Relaxed structures from a DFT study of these cases:
- N on Si's site with added H near the interface of Si4O5N2 on Si(001)
- N on Si's site near the interface of Si4O5N2 on Si(001)

They can include metastable forms and reference structures, such as a clean host or a free molecule. Learned potentials proposed many of the starting structures, and made any amorphous part.

A periodic cell (H7N23O54Si153, charge -1, net moment 1 μB), relaxed in r2SCAN:
237
Lattice="11.5491 0 0 0 11.5491 0 -0.5436 -0.5228 28.8671" pbc="T T T"
O 10.938 7.28 0.159
O 0.432 11.339 0.294
O 3.331 11.314 0.33
Si 10.339 11.408 0.517
Si 9.334 3.821 0.579
O 5.173 6.015 0.598
Si 4.973 11.247 0.639
Si 2.216 3.55 0.667
Si 4.597 7.527 0.661
Si 5.209 3.27 0.837
Si 9.502 7.437 1.015
Si 2.299 7.575 1.027
Si 1.875 11.34 1.129
Si 9.62 1.772 1.847
O 5.593 8.067 1.832
Si 5.498 5.223 2.043
Si 1.825 5.512 2.037
Si 9.595 9.572 1.973
Si 5.513 1.448 2.153
Si 1.871 1.814 2.244
Si 9.42 5.497 2.232
Si 5.57 9.655 2.293
Si 1.85 9.413 2.388
Si 7.624 1.707 3.27
Si 11.44 5.535 3.443
Si 7.428 5.581 3.414
Si 7.655 9.646 3.392
Si 11.419 1.833 3.471
Si 3.682 5.547 3.519
Si 11.378 9.442 3.533
Si 3.72 1.711 3.655
Si 3.722 9.552 3.747
Si 7.535 3.631 4.744
Si 7.551 7.595 4.685
Si 7.627 -0.076 4.829
Si 11.395 7.479 4.817
Si 11.445 11.405 4.85
Si 3.728 3.678 4.938
Si 11.445 3.698 4.905
Si 3.737 7.5 4.886
Si 3.676 11.427 5.071
Si 9.448 7.519 6.136
Si 5.677 3.651 6.224
Si 9.457 3.686 6.17
Si 1.765 7.513 6.197
Si 5.707 7.545 6.159
Si 5.694 11.423 6.229
Si 9.524 11.431 6.205
Si 1.811 3.704 6.317
Si 1.758 11.357 6.362
Si 5.711 5.617 7.52
Si 9.475 5.616 7.538
Si 5.691 9.466 7.527
Si 9.515 9.465 7.511
Si 1.761 1.762 7.645
Si 5.63 1.755 7.614
Si 9.477 1.782 7.583
Si 1.844 5.682 7.668
Si 1.846 9.356 7.665
Si 7.548 1.749 8.949
Si -0.158 5.641 8.946
Si 7.583 5.624 8.928
Si -0.139 9.457 8.929
Si 7.599 9.476 8.89
Si 3.691 1.735 8.969
Si -0.166 1.77 8.975
Si 3.859 5.918 8.959
Si 3.862 9.157 8.98
N 4.248 7.543 9.729
Si 3.699 3.796 10.236
Si -0.167 -0.175 10.324
Si 7.523 -0.177 10.313
Si -0.174 3.697 10.301
Si 7.512 3.682 10.269
Si 7.491 7.573 10.252
Si 11.269 7.58 10.309
Si 3.686 11.223 10.275
H 2.687 7.54 11.036
Si 5.343 7.65 11.2
Si 9.421 3.649 11.613
Si 1.776 3.683 11.63
Si 5.579 3.683 11.627
Si 9.363 7.614 11.647
Si 1.775 -0.206 11.685
Si 5.558 -0.191 11.661
Si 9.444 -0.161 11.683
Si 1.468 7.556 11.86
Si 5.395 5.782 12.682
Si 9.39 5.617 12.847
Si 5.513 9.389 12.947
Si 5.55 1.743 13
Si 1.747 1.752 13.029
Si 9.417 1.764 13.05
Si 1.628 5.549 13.038
Si 9.366 9.503 13.092
Si 1.694 9.495 13.16
Si 7.366 5.833 13.953
Si 11.217 5.424 14.295
Si 3.635 5.686 14.27
Si -0.202 1.718 14.42
Si 7.451 1.74 14.383
Si 3.661 1.807 14.422
Si 3.68 9.443 14.479
Si -0.255 9.458 14.451
Si 7.421 9.625 14.459
Si 7.252 3.907 15.233
Si -0.183 7.378 15.533
Si 7.467 7.563 15.555
Si 3.578 3.815 15.717
Si -0.244 -0.197 15.838
Si 3.719 -0.122 15.786
Si 11.221 3.601 15.845
Si 3.694 7.477 15.851
Si 7.59 -0.025 16.038
Si 9.002 3.888 16.709
Si 5.574 4.459 16.791
Si 9.424 7.1 16.758
Si 5.74 6.807 16.938
Si 1.644 6.885 16.908
Si 1.729 0.168 17.005
H 1.745 1.668 17.034
Si 1.662 4.373 17.043
Si 5.555 -0.042 17.293
N 9.237 5.443 17.403
Si 9.62 0.004 17.494
O 8.242 2.779 17.73
O 1.345 7.845 18.222
O 5.341 10.118 18.216
O 5.992 3.959 18.34
N 5.612 1.348 18.417
N 9.72 7.649 18.404
O 1.961 3.717 18.535
O 6.256 6.986 18.5
O 9.446 10.262 18.477
O 10.181 1.149 18.573
Si 6.859 2.604 18.581
Si 9.665 6.02 18.931
Si 1.817 -0.049 19.341
O 11.101 5.461 19.446
Si 9.354 8.953 19.416
N 3.531 -0.099 19.62
O 3.391 8.672 19.565
Si 4.403 9.947 19.553
Si 1.781 8.38 19.674
Si 4.511 1.326 19.781
N 1.021 1.494 19.943
Si 7.109 7.069 19.877
Si 1.898 3.044 20.012
N 7.769 8.672 20.021
N 1.157 9.995 20.041
Si 10.844 1.334 20.053
O 7.389 2.316 20.08
N 8.46 5.93 20.122
N 3.458 2.533 20.566
O 1.332 7.109 20.673
O 7.537 -0.298 20.814
Si 0.42 5.71 20.8
O 10.344 9.034 20.76
O 5.383 9.714 20.822
O 10.595 0.007 20.94
O 10.14 2.517 20.921
H 6.122 6.836 20.933
O 1.3 4.303 20.956
Si 6.988 9.75 21.075
Si 7.028 1.196 21.218
Si -0.121 10.195 21.177
N 5.348 1.17 21.333
Si 8.998 5.655 21.724
N 10.735 5.873 22.024
H 2.877 0.536 22.089
Si 3.862 1.621 22.066
O 8.604 4.171 22.234
Si 9.23 2.686 22.275
O 7.969 1.669 22.446
O 8.097 6.708 22.563
O 7.295 9.28 22.613
O 0.542 10.351 22.666
Si 7.228 7.825 23.326
O 5.644 7.421 23.38
O 3.948 2.046 23.643
O 10.14 2.458 23.583
H 1.273 4.75 23.714
Si 10.958 6.165 23.712
O 10.8 7.751 24.066
Si 1.012 10.885 24.151
H 7.076 4.393 24.338
N 0.861 5.463 24.302
O 3.237 8.091 24.344
O 2.518 -0.068 24.37
O 9.651 5.54 24.464
O 0.051 0.552 24.595
Si 4.715 7.512 24.703
Si 3.59 1.038 24.913
Si 10.492 1.668 24.943
N 7.84 7.755 24.927
N 0.886 9.484 25.126
N 7.116 4.957 25.176
Si 8.39 6.092 25.324
Si 10.914 8.754 25.343
O 4.924 0.266 25.418
O 4.609 6.029 25.393
O 9.8 9.916 25.446
Si 2.203 8.501 25.549
O 9.225 0.923 25.624
N 5.386 8.623 25.832
O 11.042 2.772 25.976
Si 1.358 5.542 25.958
Si 7.068 8.833 26.048
N 7.285 10.555 26.035
O 3.047 1.949 26.136
Si 5.745 5.145 26.182
O 1.82 7.071 26.213
Si 8.913 11.016 26.263
O 2.489 4.463 26.388
Si 5.939 -0.081 26.657
O 10.898 7.906 26.715
O 2.964 9.377 26.662
N 5.112 3.672 26.806
N 8.881 6.158 26.947
Si 3.417 3.284 27.02
N 0.015 5.247 27.001
Si 4.46 9.102 27.185
O 6.499 1.299 27.298
Si -0.375 3.606 27.348
O 6.312 6.032 27.431
Si 10.474 6.504 27.423
O 7.466 8.38 27.564
Si 6.093 2.747 27.944
N 5.111 10.539 27.886
O 9.243 11.008 27.854
Si 7.645 6.795 27.964
O 0.739 2.831 28.212
O 4.383 7.882 28.224
O 9.895 3.576 28.299
O 7.45 3.422 28.506
H 1.239 7.289 28.536
N 3.206 2.979 28.733

A periodic cell (H7N23O54Si153, charge -1, net moment 1 μB), relaxed in r2SCAN:
237
Lattice="11.5491 0 0 0 11.5491 0 -0.5436 -0.5228 28.8671" pbc="T T T"
O 10.935 7.294 0.158
O 3.329 11.327 0.331
O 0.43 11.353 0.298
Si 10.336 11.421 0.519
Si 9.33 3.835 0.577
O 5.169 6.028 0.598
Si 4.971 11.26 0.641
Si 2.208 3.563 0.669
Si 4.595 7.54 0.662
Si 5.201 3.282 0.837
Si 9.5 7.451 1.017
Si 2.297 7.588 1.03
Si 1.873 11.354 1.133
Si 9.617 1.789 1.844
O 5.594 8.081 1.83
Si 5.495 5.236 2.043
Si 1.823 5.526 2.04
Si 9.594 9.585 1.978
Si 5.51 1.462 2.156
Si 1.869 1.827 2.248
Si 9.421 5.51 2.233
Si 5.568 9.668 2.295
Si 1.849 9.426 2.391
Si 7.622 1.723 3.272
Si 11.44 5.549 3.449
Si 7.426 5.594 3.415
Si 7.653 9.659 3.395
Si 11.415 1.848 3.472
Si 3.68 5.561 3.522
Si 11.378 9.455 3.538
Si 3.718 1.724 3.659
Si 3.722 9.564 3.75
Si 7.531 3.647 4.749
Si 7.548 7.606 4.69
Si 7.626 -0.062 4.83
Si 11.399 7.493 4.824
Si 3.727 3.692 4.941
Si 11.447 3.71 4.908
Si 3.737 7.513 4.89
Si 11.445 11.421 4.851
Si 3.675 11.439 5.075
Si 9.448 7.53 6.137
Si 5.693 -0.112 6.23
Si 9.523 -0.106 6.204
Si 5.671 3.671 6.233
Si 9.457 3.697 6.169
Si 1.77 7.524 6.209
Si 5.705 7.558 6.167
Si 1.815 3.722 6.322
Si 1.758 11.369 6.366
Si 5.697 5.636 7.539
Si 9.479 5.626 7.538
Si 5.685 9.484 7.531
Si 9.517 9.477 7.51
Si 1.763 1.776 7.645
Si 5.622 1.769 7.615
Si 9.475 1.793 7.582
Si 1.864 5.696 7.686
Si 1.858 9.372 7.675
Si 7.544 1.76 8.944
Si -0.151 5.649 8.944
Si 7.585 5.632 8.925
Si -0.136 9.468 8.925
Si 7.599 9.489 8.885
Si 3.689 1.749 8.975
Si -0.166 1.782 8.97
Si 3.863 5.943 9.009
Si 3.869 9.184 9.002
N 4.276 7.585 9.773
Si 3.69 3.812 10.218
Si 7.512 7.583 10.245
Si -0.171 -0.165 10.318
Si 7.517 -0.166 10.308
Si -0.176 3.706 10.299
Si 7.508 3.69 10.266
Si 11.283 7.589 10.303
Si 3.674 11.243 10.258
H 2.707 7.563 11.06
Si 5.383 7.647 11.217
Si 5.543 -0.168 11.645
Si 1.776 3.693 11.621
Si 5.568 3.69 11.612
Si 9.418 3.657 11.607
Si 9.38 7.618 11.641
Si 1.77 -0.194 11.679
Si 9.44 -0.15 11.675
Si 1.473 7.564 11.863
Si 5.393 5.779 12.684
Si 9.39 5.622 12.843
Si 5.488 9.421 12.94
Si 1.74 1.762 13.02
Si 5.538 1.758 12.988
Si 9.41 1.772 13.043
Si 1.626 5.553 13.033
Si 9.369 9.508 13.078
Si 1.681 9.508 13.156
Si 7.367 5.833 13.949
Si 11.214 5.427 14.29
Si 3.63 5.691 14.268
Si -0.208 1.727 14.413
Si 7.439 1.749 14.368
Si 3.651 1.816 14.415
Si 7.421 9.609 14.437
Si 3.661 9.45 14.479
Si -0.265 9.463 14.45
Si 7.246 3.91 15.23
Si -0.19 7.38 15.529
Si 7.46 7.559 15.553
Si 3.57 3.821 15.714
Si -0.25 -0.188 15.829
Si 3.706 -0.111 15.78
Si 11.214 3.605 15.842
Si 3.686 7.481 15.848
Si 7.562 -0.02 16.017
Si 8.993 3.887 16.706
Si 5.565 4.464 16.786
Si 9.419 7.099 16.757
Si 5.73 6.812 16.936
Si 1.636 6.89 16.905
Si 1.718 0.174 17.002
H 1.734 1.674 17.033
Si 1.654 4.378 17.04
Si 5.537 -0.038 17.288
N 9.226 5.442 17.402
Si 9.613 -0.005 17.481
O 8.231 2.771 17.72
O 1.337 7.851 18.218
O 5.328 10.122 18.209
O 5.987 3.962 18.334
N 5.601 1.351 18.412
N 9.713 7.648 18.403
O 1.952 3.722 18.532
O 6.249 6.989 18.497
O 9.432 10.256 18.464
O 10.163 1.143 18.562
Si 6.849 2.606 18.576
Si 9.655 6.019 18.931
Si 1.807 -0.046 19.337
O 11.09 5.46 19.446
Si 9.345 8.952 19.413
Si 4.393 9.95 19.549
N 3.521 -0.096 19.616
O 3.382 8.675 19.562
Si 1.772 8.383 19.671
Si 4.5 1.329 19.778
N 1.006 1.497 19.934
Si 7.099 7.071 19.877
Si 10.829 1.335 20.043
Si 1.886 3.047 20.008
N 7.761 8.674 20.018
N 1.147 9.998 20.038
O 7.378 2.321 20.075
N 8.45 5.933 20.122
N 3.446 2.535 20.562
O 1.323 7.111 20.668
O 7.528 -0.293 20.807
Si 0.411 5.712 20.799
O 10.335 9.038 20.756
O 5.375 9.718 20.816
O 10.582 0.008 20.93
O 10.125 2.518 20.911
H 6.111 6.84 20.931
O 1.289 4.304 20.954
Si 6.98 9.754 21.071
Si 7.019 1.2 21.213
Si -0.13 10.2 21.174
N 5.338 1.175 21.328
Si 8.989 5.661 21.725
N 10.726 5.879 22.023
H 2.868 0.54 22.087
Si 3.853 1.625 22.064
O 8.598 4.175 22.233
Si 9.223 2.689 22.27
O 7.96 1.674 22.441
O 8.088 6.715 22.561
O 7.289 9.288 22.608
O 0.534 10.364 22.662
Si 7.221 7.834 23.325
O 5.637 7.431 23.38
O 3.942 2.053 23.639
O 10.136 2.46 23.575
H 1.251 4.744 23.721
Si 10.951 6.174 23.711
O 10.795 7.761 24.064
Si 1.008 10.894 24.148
H 7.07 4.403 24.341
N 0.855 5.474 24.3
O 3.233 8.103 24.343
O 2.515 -0.06 24.369
O 9.643 5.55 24.461
O 0.049 0.563 24.594
Si 4.711 7.524 24.704
Si 3.586 1.047 24.913
Si 10.49 1.678 24.941
N 7.835 7.767 24.926
N 0.882 9.494 25.122
N 7.11 4.969 25.177
Si 8.385 6.103 25.325
Si 10.909 8.764 25.341
O 4.921 0.278 25.418
O 4.604 6.042 25.395
O 9.795 9.927 25.443
Si 2.199 8.512 25.548
O 9.224 0.934 25.625
N 5.381 8.636 25.831
O 11.042 2.786 25.968
Si 1.352 5.553 25.957
Si 7.063 8.846 26.048
N 7.282 10.567 26.035
O 3.043 1.96 26.134
Si 5.74 5.157 26.185
O 1.815 7.081 26.21
Si 8.911 11.027 26.264
O 2.482 4.473 26.386
Si 5.936 -0.068 26.658
O 10.893 7.917 26.713
O 2.959 9.389 26.661
N 5.106 3.684 26.807
N 8.877 6.171 26.947
Si 3.411 3.295 27.02
N 0.01 5.258 27
Si 4.455 9.116 27.185
O 6.496 1.313 27.298
Si -0.382 3.616 27.345
O 6.308 6.045 27.432
Si 10.47 6.516 27.423
O 7.462 8.393 27.563
Si 6.086 2.759 27.947
N 5.107 10.553 27.885
O 9.243 11.017 27.854
Si 7.641 6.808 27.965
O 0.727 2.843 28.216
O 4.379 7.895 28.222
O 9.879 3.583 28.283
O 7.438 3.439 28.515
H 1.237 7.302 28.539
N 3.198 2.991 28.732

A periodic cell (H7N23O54Si153, charge -1, net moment 1 μB), relaxed in r2SCAN:
237
Lattice="11.5491 0 0 0 11.5491 0 -0.5436 -0.5228 28.8671" pbc="T T T"
O 10.907 7.319 0.168
O 0.387 11.394 0.317
O 3.288 11.357 0.324
Si 10.292 11.463 0.525
Si 9.293 3.879 0.566
O 5.129 6.055 0.598
Si 4.929 11.283 0.638
Si 2.179 3.592 0.665
Si 4.557 7.568 0.659
Si 5.17 3.314 0.834
Si 9.466 7.482 1.018
Si 2.26 7.625 1.03
Si 1.838 11.39 1.139
Si 9.559 1.856 1.827
O 5.546 8.107 1.834
Si 5.454 5.267 2.046
Si 1.783 5.561 2.038
Si 9.543 9.615 1.978
Si 5.458 1.496 2.145
Si 1.831 1.87 2.249
Si 9.374 5.546 2.239
Si 5.52 9.695 2.299
Si 1.809 9.46 2.396
Si 7.555 1.795 3.256
Si 11.353 1.928 3.437
Si 7.375 5.647 3.422
Si 7.6 9.697 3.4
Si 3.638 5.6 3.527
Si 11.396 5.602 3.45
Si 11.332 9.499 3.535
Si 3.679 1.772 3.661
Si 3.678 9.599 3.761
Si 7.47 7.646 4.719
Si 7.559 0.009 4.788
Si 11.346 -0.042 4.784
Si 7.442 3.709 4.766
Si 11.354 7.538 4.839
Si 11.394 3.769 4.916
Si 3.686 7.547 4.907
Si 3.675 3.74 4.956
Si 3.623 -0.061 5.067
Si 9.383 3.71 6.149
Si 9.388 7.558 6.134
Si 5.657 -0.06 6.202
Si 9.44 -0.062 6.163
Si 1.728 7.596 6.235
Si 5.624 7.618 6.227
Si 1.641 -0.061 6.259
Si 1.766 3.797 6.345
Si 5.588 3.774 6.298
Si 9.379 5.628 7.509
Si 9.392 9.523 7.474
Si 5.554 9.572 7.542
Si 1.726 1.83 7.627
Si 5.611 1.813 7.595
Si 9.442 1.809 7.573
Si 1.747 9.546 7.556
Si 5.561 5.744 7.688
Si 1.803 5.771 7.746
Si 11.316 9.541 8.821
Si 3.68 1.786 8.933
Si 7.524 1.758 8.944
Si 11.292 5.607 8.892
Si 3.659 9.436 8.889
Si 7.484 9.493 8.88
Si 11.36 1.783 8.963
Si 7.525 5.628 8.951
Si 3.707 5.845 9.277
Si 10.981 7.606 10.033
Si 3.67 11.359 10.203
Si -0.171 -0.176 10.308
Si 7.508 -0.177 10.309
Si -0.177 3.692 10.306
Si 3.694 3.698 10.286
Si 7.511 3.671 10.282
Si 7.374 7.575 10.252
H 1.156 7.541 10.638
N 3.796 6.966 10.72
Si 5.355 7.434 11.498
Si 1.781 3.588 11.643
Si 9.431 3.622 11.617
Si 2.33 7.353 11.634
Si 9.31 7.598 11.617
Si 1.808 11.311 11.641
Si 5.536 11.329 11.63
Si 9.451 -0.177 11.663
Si 5.604 3.619 11.658
Si 9.493 5.6 12.822
Si 5.586 5.611 12.893
Si 1.753 1.671 13.045
Si 5.571 1.677 13.011
Si 9.447 1.728 13.047
Si 1.81 5.495 12.98
Si 1.947 9.35 12.983
Si 5.559 9.395 12.996
Si 9.456 9.467 13.053
Si 7.56 5.734 14.068
Si -0.19 5.419 14.221
Si 3.733 5.589 14.341
Si -0.078 9.326 14.29
Si -0.173 1.654 14.425
Si 7.486 1.678 14.374
Si 3.682 1.759 14.43
Si 7.526 9.555 14.446
Si 3.752 9.422 14.526
Si 7.344 3.807 15.292
Si -0.107 7.328 15.513
Si 7.541 7.517 15.592
Si -0.146 11.223 15.749
Si 3.759 -0.143 15.817
Si -0.251 3.575 15.805
Si 3.632 3.735 15.778
Si 3.75 7.427 15.865
Si 7.624 -0.08 16.022
Si 9.086 3.817 16.746
Si 5.64 4.398 16.808
Si 9.503 7.054 16.767
Si 1.701 6.84 16.918
Si 5.788 6.755 16.943
Si 1.758 0.119 17.008
H 1.724 1.619 17.023
Si 1.71 4.33 17.055
Si 5.601 -0.078 17.308
Si 9.709 -0.108 17.432
N 9.299 5.394 17.407
O 8.336 2.723 17.799
O 1.382 7.8 18.228
O 5.377 10.076 18.216
N 5.674 1.306 18.437
O 6.07 3.921 18.36
N 9.79 7.596 18.414
O 10.278 1.058 18.489
O 6.285 6.94 18.506
O 9.489 10.192 18.451
Si 6.926 2.564 18.611
O 1.961 3.682 18.555
Si 9.704 5.97 18.944
Si 1.852 -0.091 19.348
Si 9.399 8.899 19.416
O 11.128 5.399 19.471
N 3.568 -0.136 19.616
O 3.421 8.634 19.567
Si 4.435 9.906 19.551
Si 1.812 8.336 19.683
Si 4.551 1.288 19.791
N 1.051 1.449 19.945
Si 7.139 7.034 19.88
Si 10.872 1.281 20.005
Si 1.921 3.004 20.029
N 7.807 8.635 20.006
O 7.416 2.293 20.122
N 8.486 5.898 20.124
N 1.192 9.953 20.052
N 3.488 2.495 20.566
O 1.359 7.066 20.68
O 7.564 -0.328 20.8
Si 0.443 5.668 20.823
O 10.378 8.992 20.765
O 5.42 9.673 20.814
O 10.6 -0.041 20.888
O 10.147 2.461 20.867
H 6.148 6.814 20.935
O 1.323 4.258 20.984
Si 7.026 9.716 21.059
Si 7.057 1.155 21.24
Si -0.098 10.167 21.174
N 5.375 1.132 21.35
Si 9.011 5.626 21.732
N 10.745 5.86 22.035
H 2.909 0.499 22.092
Si 3.885 1.591 22.072
Si 9.266 2.644 22.244
O 8.636 4.128 22.214
O 8.015 1.619 22.458
O 8.087 6.666 22.568
O 7.334 9.253 22.595
O 0.543 10.376 22.665
Si 7.23 7.807 23.321
O 5.638 7.438 23.373
O 10.194 2.441 23.544
O 3.947 2.047 23.639
H 1.244 4.744 23.746
Si 10.949 6.175 23.722
O 10.781 7.762 24.068
Si 1.011 10.896 24.157
N 0.855 5.487 24.313
O 3.226 8.109 24.339
O 2.518 -0.06 24.373
H 7.073 4.385 24.358
O 9.64 5.545 24.47
O 0.06 0.561 24.626
Si 4.707 7.533 24.696
Si 3.581 1.053 24.918
Si 10.498 1.683 24.937
N 7.831 7.763 24.925
N 0.873 9.493 25.12
N 7.103 4.969 25.182
Si 8.379 6.101 25.331
Si 10.897 8.77 25.344
O 4.917 0.292 25.428
O 4.597 6.05 25.383
O 9.786 9.936 25.448
Si 2.195 8.519 25.547
O 9.217 0.945 25.603
N 5.375 8.647 25.825
O 11.02 2.808 25.963
Si 1.341 5.57 25.97
Si 7.057 8.856 26.038
N 7.272 10.58 26.033
O 3.026 1.972 26.129
Si 5.726 5.166 26.181
O 1.813 7.095 26.222
Si 8.9 11.044 26.258
O 2.466 4.484 26.384
Si 5.929 -0.055 26.669
O 10.882 7.928 26.717
O 2.955 9.408 26.65
N 5.086 3.695 26.8
Si 3.392 3.308 27.017
N -0.003 5.277 27.01
N 8.864 6.18 26.954
Si 4.448 9.13 27.18
O 6.484 1.327 27.312
Si -0.407 3.635 27.344
O 6.288 6.061 27.424
Si 10.453 6.531 27.435
O 7.452 8.406 27.554
O 9.221 -0.496 27.85
Si 6.063 2.78 27.946
N 5.09 10.566 27.89
Si 7.621 6.821 27.962
O 0.694 2.854 28.217
O 4.36 7.908 28.215
O 9.851 3.619 28.278
O 7.407 3.487 28.496
H 1.197 7.344 28.54
N 3.169 3.019 28.727

A periodic cell (H7N23O54Si153, charge -1, net moment 1 μB), relaxed in r2SCAN:
237
Lattice="11.5491 0 0 0 11.5491 0 -0.5436 -0.5228 28.8671" pbc="T T T"
O 10.933 7.269 0.164
O 0.424 11.319 0.289
O 3.327 11.298 0.329
Si 10.332 11.394 0.513
Si 9.327 3.809 0.578
O 5.168 5.999 0.597
Si 4.968 11.232 0.64
Si 2.209 3.537 0.669
Si 4.592 7.51 0.661
Si 5.204 3.255 0.837
Si 9.495 7.423 1.018
Si 2.294 7.556 1.028
Si 1.868 11.322 1.124
Si 9.611 1.756 1.841
O 5.588 8.05 1.832
Si 5.493 5.206 2.042
Si 1.816 5.494 2.038
Si 9.582 9.56 1.967
Si 5.507 1.431 2.151
Si 1.861 1.794 2.239
Si 9.412 5.479 2.23
Si 5.561 9.638 2.293
Si 1.84 9.395 2.384
Si 7.619 1.678 3.268
Si 11.429 5.513 3.443
Si 7.421 5.558 3.413
Si 7.647 9.626 3.39
Si 11.406 1.81 3.462
Si 3.674 5.523 3.517
Si 11.364 9.426 3.524
Si 3.71 1.686 3.647
Si 3.712 9.531 3.743
Si 7.539 3.6 4.733
Si 7.54 7.573 4.679
Si 11.368 7.463 4.805
Si 7.614 11.445 4.833
Si 11.423 11.387 4.844
Si 3.721 3.648 4.93
Si 11.43 3.667 4.899
Si 3.725 7.478 4.877
Si 3.663 11.405 5.068
Si 5.695 7.509 6.148
Si 9.43 7.503 6.138
Si 5.681 3.595 6.199
Si 9.451 3.666 6.176
Si 1.742 7.489 6.169
Si 5.678 11.381 6.232
Si 9.508 11.411 6.211
Si 1.797 3.652 6.301
Si 1.736 11.337 6.346
Si 5.708 5.561 7.481
Si 9.464 5.6 7.542
Si 5.652 9.418 7.531
Si 9.486 9.449 7.52
Si 5.63 1.713 7.613
Si 9.473 1.762 7.591
Si 1.769 5.639 7.616
Si 1.779 9.333 7.633
Si 1.754 1.723 7.655
Si 3.793 5.791 8.836
Si 7.564 5.602 8.915
Si 3.773 9.07 8.928
Si 11.377 9.43 8.94
Si 7.562 9.461 8.89
Si 3.698 1.661 8.974
Si 7.544 1.731 8.958
Si 11.378 1.758 8.986
Si 11.369 5.654 8.966
N 4.158 7.399 9.546
Si 3.679 3.735 10.232
Si 7.456 7.554 10.239
Si -0.172 3.696 10.302
Si 7.51 3.673 10.27
Si 3.686 11.147 10.306
Si -0.156 11.357 10.328
Si 7.532 11.354 10.327
Si 11.346 7.585 10.368
Si 5.208 7.423 10.976
Si 1.771 3.696 11.645
Si 5.571 3.696 11.62
Si 9.422 3.66 11.614
Si 1.771 7.574 11.637
Si 9.368 7.62 11.634
Si 5.578 -0.164 11.691
Si 9.46 -0.159 11.692
H 4.846 8.69 11.686
Si 1.78 11.33 11.709
Si 5.365 5.779 12.69
Si 9.402 5.634 12.847
Si 1.648 5.651 12.947
Si 1.741 1.758 13.033
Si 5.544 1.778 13.013
Si 9.424 1.776 13.05
Si 1.758 9.419 13.098
Si 9.423 9.507 13.102
Si 5.651 9.741 13.354
Si 7.369 5.874 13.933
Si 11.26 5.442 14.258
Si 3.604 5.712 14.268
Si -0.199 1.721 14.429
Si 3.65 1.831 14.434
Si 7.46 1.777 14.385
Si -0.173 9.448 14.427
Si 3.656 9.493 14.569
Si 7.598 9.71 14.624
Si 7.259 3.95 15.232
Si -0.158 7.378 15.523
Si 7.49 7.577 15.575
Si 3.572 3.846 15.72
Si -0.238 -0.204 15.832
Si 3.688 -0.065 15.842
Si 11.23 3.622 15.829
Si 3.702 7.489 15.871
Si 7.627 0.068 16.111
Si 9.015 3.904 16.707
Si 5.576 4.484 16.79
Si 9.454 7.103 16.759
Si 5.75 6.83 16.947
Si 1.651 6.893 16.923
Si 1.697 0.229 17.039
H 1.661 1.726 17.068
Si 1.66 4.386 17.056
Si 5.553 -0.007 17.314
N 9.26 5.451 17.412
Si 9.651 0.032 17.515
O 8.242 2.801 17.732
O 1.348 7.862 18.232
O 5.351 10.147 18.229
O 5.998 3.987 18.342
N 5.613 1.381 18.435
N 9.731 7.664 18.406
O 6.263 7.003 18.511
O 9.462 10.283 18.489
O 10.203 1.175 18.591
Si 6.864 2.635 18.592
O 1.961 3.732 18.55
Si 9.677 6.035 18.938
Si 1.821 -0.024 19.364
Si 9.364 8.967 19.418
O 11.113 5.48 19.457
N 3.536 -0.077 19.632
O 3.397 8.695 19.569
Si 4.409 9.969 19.563
Si 1.788 8.4 19.682
Si 4.515 1.35 19.796
Si 7.119 7.085 19.884
N 1.031 1.516 19.98
Si 1.905 3.067 20.031
N 7.779 8.689 20.024
Si 10.856 1.354 20.076
O 7.395 2.339 20.09
N 8.469 5.945 20.127
N 1.164 10.014 20.055
N 3.466 2.556 20.584
O 1.34 7.131 20.686
O 7.543 -0.281 20.822
Si 0.43 5.731 20.811
O 10.351 9.047 20.765
O 5.39 9.73 20.83
O 10.143 2.537 20.935
H 6.134 6.854 20.942
O 10.6 0.023 20.955
O 1.311 4.327 20.974
Si 6.996 9.765 21.081
Si 7.033 1.214 21.224
Si -0.118 10.208 21.186
N 5.354 1.188 21.345
Si 9.004 5.668 21.728
N 10.739 5.885 22.032
H 2.884 0.551 22.098
Si 3.868 1.636 22.08
O 8.606 4.186 22.244
Si 9.232 2.701 22.286
O 7.97 1.685 22.456
O 8.102 6.719 22.567
O 7.299 9.29 22.618
O 0.54 10.354 22.677
Si 7.229 7.833 23.329
O 5.645 7.426 23.382
O 10.143 2.463 23.59
O 3.951 2.052 23.659
H 1.265 4.741 23.721
Si 10.959 6.165 23.719
O 10.804 7.75 24.079
Si 1.01 10.885 24.16
H 7.073 4.396 24.333
N 0.861 5.459 24.308
O 3.235 8.088 24.347
O 2.517 -0.068 24.374
O 9.651 5.539 24.468
O 0.05 0.553 24.607
Si 4.714 7.508 24.703
Si 3.588 1.036 24.921
Si 10.489 1.668 24.948
N 7.839 7.754 24.931
N 0.886 9.485 25.136
N 7.115 4.953 25.176
Si 8.388 6.09 25.325
O 4.919 0.26 25.426
O 4.608 6.023 25.389
Si 10.914 8.754 25.354
O 9.798 9.915 25.448
O 9.219 0.922 25.624
Si 2.202 8.498 25.552
N 5.384 8.614 25.836
O 11.037 2.772 25.98
Si 1.356 5.539 25.963
N 7.281 10.548 26.037
O 3.041 1.943 26.144
Si 7.065 8.827 26.053
Si 5.742 5.139 26.181
O 1.816 7.068 26.217
Si 8.909 11.014 26.262
O 2.486 4.46 26.397
Si 5.936 -0.09 26.661
O 10.893 7.907 26.727
O 2.964 9.372 26.667
N 5.108 3.666 26.807
N 8.878 6.154 26.949
Si 3.412 3.279 27.025
N 0.012 5.244 27.006
Si 4.458 9.092 27.188
O 6.497 1.29 27.301
Si -0.38 3.603 27.352
O 6.307 6.025 27.43
Si 10.47 6.5 27.427
O 7.461 8.373 27.57
Si 6.087 2.739 27.943
N 5.11 10.528 27.89
O 9.236 11.005 27.852
Si 7.64 6.787 27.965
O 0.732 2.823 28.214
O 4.377 7.87 28.225
O 9.887 3.567 28.3
O 7.442 3.416 28.507
H 1.235 7.266 28.536
N 3.2 2.968 28.737
